Computed values

crystal, system, method, remark, "q_B(reacting O, TS) from Bader charge analysis [e]", "q_B(reacting Cl, TS) from Bader charge analysis [e]"
amorphous HfO2 with 6.7×10¹⁴ OH/cm², "reaction HfCl4 → HfCl3* + Cl* at a full inhibitor layer of benzenethiol (bound by PhSH + OH* → C6H5S* + H2O; 4.2 per nm²), less one molecule per cell,, surface cell area 1.19 nm²", r2SCAN+rVV10, one patch of a glass that a learned potential made, -1.40, -0.72